| formula | symmetry | system | functional | remark | result |
|---|---|---|---|---|---|
| amorphous Si3N4 with 4.3 NH2 and 4.3 NH per nm² | - | reaction C4H11N* → C4H8 + H2N* + H* at a full inhibitor layer of butylamine (bound by BuNH2 → C4H11N*; 1.7 per nm²), 1.16 nm² cell | r²SCAN+rVV10 | its edge-sharing tetrahedra may be unusually reactive; one patch of a glass that a learned potential made; other bonds change too; the slab has a lower form | interatomic distance across the newly formed H–N bond in the relaxed product 1.01 Å |
| aqueous conversion of [NbO(C2O4)(OH)(H2O)2] (distorted octahedral, singlet, ligand bound by 2 carboxyl O) to [NbO(C2HO4)(OH)2(H2O)2] (octahedral, singlet, ligand bound by 1 carboxyl O, protonated at carboxyl O) | - | balanced by liquid water; ligand, in any protonation state: oxalate | r²SCAN-D4/SMD//B3LYP-D4 with no outer waters | not checked against measurements | ΔG°(25 °C) 14.3 kJ/mol |
| an O vacancy near the interface of SiO2 on the polar faces of 4H-SiC | - | 0.7 Å into the amorphous SiO2 from interface 2, the C face, (000-1), of 4H-SiC against SiO2, at a site bonded to 1 C + 1 Si | HSE06 hybrid DFT | one site in one model; one charge is only metastable; this method missed its lab check | E(+1/0) − EV in terms of the 4H-SiC valence band edge -0.66 eV; EC − E(+1/0) for 4H-SiC 3.79 eV; (+1/0) charge transition level above the a-SiO2 VBM 1.66 eV; EC − Et (+1/0, a-SiO2) 5.81 eV; E(0/-1) − EV in terms of the 4H-SiC valence band edge 3.97 eV; EC − E(0/-1) for 4H-SiC -0.84 eV |
| unsupported (100) nanosheet comprising 6 cationic layers of orthorhombic Pca21-HfO2 | - | polar axis c, with 1 × (3 O replaced by 2 N) on each face per 25 Å² cell | r²SCAN+rVV10 | not checked against measurements; the k-mesh can miss a band edge | average ionization potential of the two surfaces 6.29 eV; mean electron affinity of the two faces 2.99 eV; calculated energy gap (counting any surface states) 3.31 eV |
| gaseous VCl3(NCO) | - | name: trichloro(isocyanato)vanadium | ωB97M-V//ωB97X-D3(BJ) | - | V 3d character of the excess-electron orbital in the relaxed anion 71 %; Cl 3p character of the excess-electron orbital in the relaxed anion 18 %; r_rms of the extra electron's orbital in the relaxed anion 1.5 Å |
| C | Fd-3m | Ca on C's site, charge -1, 1 unpaired electron, no free-carrier scattering | HSE06 (partly with r²SCAN force constants) + T-matrix and Boltzmann transport | the same calculation in r2SCAN missed its lab check on dopants that give free carriers; leaves out scattering by the defect's spin or reorientation; from a small supercell, whose images affect the defect strongly | lattice contribution to the thermal conductivity at 300 K with 1 × 10¹⁷ defects per cm³ 2580 W/m-K; lattice component of the thermal conductivity at 300 K with 1 × 10¹⁸ defects per cm³ 2370 W/m-K; lattice heat conductivity for 1 × 10¹⁹ defects per cubic centimeter at 300 K 1550 W/m-K; κL at 300 K with 1 × 10²⁰ defects/cm³ 503 W/m-K |
| gas-phase reaction MgCp(CF3) → MgCp + CF3 | - | - | PBE0-D3(BJ) | not checked against measurements | DH_298 (bond dissociation enthalpy) 266.9 kJ/mol; entropy change of the reaction at 298 K and 1 bar 143 J/(mol K) |
| cyclo-C(CHCH3)CHCHCHCH_ads at the Mo(110) surface | - | - | detailed balance with unit sticking on rev-vdW-DF2 | this method missed its lab check on binding energies | desorption rate constant at 200 °C, log10(k/s⁻¹) -21.0; desorption rate constant at 300 °C, log10(k/s⁻¹) -14.1; desorption rate constant at 400 °C, log10(k/s⁻¹) -9.2 |